DFT results

Formula, System, Functional, Remark, Result
half-monolayer (2×1) phase of O in triply coordinated sites on Mo(110), "C atom (bonded to H, 2 C and Hf; one of 5 alike) of intact adsorbed HfCp(NMe2)3, coverage 0.89 per nm²", r2SCAN on r2SCAN+rVV10 geometries, "at best metastable, as a reacted form is lower", atoms-in-molecules (AIM) charge on C in the ground state -0.19 e; range of initial-state C 1s core-level shifts among like atoms (max − min) 0.14 eV
amorphous Ga-Zn-O with Ga:Zn = 1:2, "O atom (bonded to 4 Zn; to 3 Zn without the defect; 3.29 Å from the defect) at an O vacancy holding one H (charge -1; as H on metal; the missing O was bonded to 4 Zn; nearest metals Zn at 1.6 Å, Zn at 1.8 Å, Zn at 1.9 Å, Zn at 2.1 Å and Zn at 2.9 Å)", HSE06 on r2SCAN geometries, "such values missed their lab check; a learned potential made the glass; it may ionize in a larger cell; metals trap two of the electrons, and in HSE06 such forms are almost never as stable as charge +1", C_Q (e²qQ/h) of ¹⁷O -2.70 MHz
CH adlayer on the Ni/Si-terminated NiSi(010) surface (b < a < c), 1.16 nm² cell, rev-vdW-DF2, not checked against measurements; the surface itself rearranges; lies above a mixture of thinner and denser layers in rev-vdW-DF2, "integral formation energy per adsorbate at 11.3 nm⁻², CH₄(g)/H₂(g) references 1.64 eV"
unpassivated silicon (100) in the p(2×2) tilted-dimer structure, "C atom (bonded to 3 H and S) of intact adsorbed MeSH, coverage 0.85 per nm²", r2SCAN+rVV10, "at best metastable, as a reacted form is lower", length of the C–H bond 1.09 Å; length of the C–S bond 1.81 Å; perpendicular height above the outermost heavy atom of the adsorbate-free substrate 1.7 Å
wurtzite-phase ZnO(0001) ALD starting surface with 5.6 bridging hydroxyls (OH) per nm², "reaction O-H* + ZrCl4 → O-ZrCl3* + HCl (first ligand exchange), 1.08 nm² cell", ωB97M-V//r2SCAN+rVV10, not checked against measurements; the polar slab has an unscreened field, "reaction energy from separated reactants to separated products -2.24 eV; reaction energy from separated reactants to separated products, best site found -2.49 eV"
a-SiO₂ with a surface OH coverage of 4.1 per nm², "reaction [C2H3O2]* + Zr(NMe2)4 → NMe2* + [C2H3O2]Zr(NMe2)3 (Zr(NMe2)4 = tetrakis(dimethylamido)zirconium) at a full inhibitor layer of acetic acid (bound by AcOH + OH* → C2H3O2* + H2O; 3.4 per nm²), 1.45 nm² cell, gas at 10 Pa", transition-state theory on r2SCAN+rVV10, "not checked against measurements; from a constrained structure, not a true saddle; one patch of a glass that a learned potential made; the slab has a lower form; with estimated vibrations", "Ea(from adsorbed state, 250 °C) in the Arrhenius rate law 0.31 eV; log10 of the first-order pre-exponential factor for reaction of the adsorbed species in s⁻¹ at 250 °C 13.1; common logarithm of the forward reaction rate coefficient (per second, from the adsorbed state) at 250 °C 10.1; log10(k_−1/s⁻¹) for the reverse step at 250 °C 5.3; log10 of the reaction probability at 250 °C -2.8"
low-density a-InGaZnO₄ (ρ = 5.24 g/cm³), "In atom (with a share of the trapped electrons; neighbours O at 2.16, 2.21, 2.29 and 2.62 Å; nearest metal Zn at 3.09 Å; 3.19 Å from the defect) at an O vacancy holding one H (charge -1; as H on metal; the missing O was bonded to 1 In, 1 Ga and 1 Zn; nearest metals Ga at 1.7 Å, Zn at 1.9 Å, Zn at 2.9 Å, In at 3.2 Å and In at 3.6 Å)", HSE06 on r2SCAN geometries, "such values missed their lab check, which had only other elements; a learned potential made the glass; it may ionize in a larger cell; metals trap two of the electrons, and in HSE06 such forms are almost never as stable as charge +1", quadrupole coupling constant C_Q of ¹¹⁵In -150 MHz; asymmetry parameter η of the electric field gradient tensor 0.53
single Mn adatom on the Cu(111) surface, -, RPBE, the same calculation in r2SCAN+rVV10 missed its lab check on barriers, lowest hopping diffusion barrier 0.027 eV
a-InGaZnO (In:Ga:Zn = 1:3:6), "O atom (bonded to 1 In, 1 Ga and 1 Zn; 3.97 Å from the defect) at interstitial H (charge -1; as a hydroxyl; nearest metals Zn at 2.5 Å, Zn at 2.6 Å, In at 2.7 Å, Ga at 3.0 Å and Zn at 3.0 Å)", HSE06 on r2SCAN geometries, "such values missed their lab check; a learned potential made the glass; it may ionize in a larger cell; metals trap two of the electrons, and in HSE06 such forms are almost never as stable as charge +1; includes a lasting rearrangement of the glass", C_Q (e²qQ/h) of ¹⁷O 5.65 MHz
bare W(110) versus amorphous Si3N4 with 4.3 NH2 and 4.3 NH per nm², "initial uptake of tetrakis(ethylmethylamido)hafnium after the inhibitor acetic acid (100 Pa; a full layer wherever it stays), precursor at 10 Pa", transition-state theory on r2SCAN+rVV10 (no better than guessing on published processes), "this method missed its lab check on sticking probabilities; first steps on ideal surfaces, not a film's selectivity; one patch of a glass that a learned potential made; the slab has a lower form; this approach missed its lab check on selectivity; uptake on Si3N4 may be too low; uptake on W(110) is rough", orders of magnitude by which uptake on W(110) is faster than on Si₃N₄ at 150 °C -22.7; orders of magnitude by which uptake on W(110) is faster than on Si₃N₄ at 250 °C -18.4; orders of magnitude by which uptake on W(110) is faster than on Si₃N₄ at 350 °C -15.5
"AlMe3 adsorbed on bare CoSi2(111), ending in a Si-Co-Si trilayer", "coverage 0.91 per nm², intact", r2SCAN+rVV10, "at best metastable, as a reacted form is lower in r2SCAN+rVV10", surface distortion energy 0.69 eV; molecular deformation energy on adsorption 1.83 eV; interaction energy between the deformed adsorbate and the deformed surface -3.34 eV; nonlocal dispersion contribution to the adsorption energy -0.43 eV
pair of neutral Ag and Hf atoms in vacuum, "lowest electronic state found, classical scattering by the repulsive part of the potential, Hf striking Ag at rest, by laboratory energy", scalar-relativistic r2SCAN, not checked against measurements, Sn(E = 265 eV) 626 eV Å²; Sn(E = 796 eV) 1240 eV Å²; Sn(E = 2655 eV) 2430 eV Å²; Sn(E = 7964 eV) 4140 eV Å²